Calculated properties

| Formula | Space group | System | Theory | ΔE_sub [eV] |
|---|---|---|---|---|
| L12 Pd3Sn | Pm-3m | gallium substituting for tin, 1 in 8 | DFT (r2SCAN) | 0.2 |
| Zr5GeSb3 | P6_3/mcm | gallium substituting for germanium, 1 in 4 | DFT (r2SCAN) | 0.1 |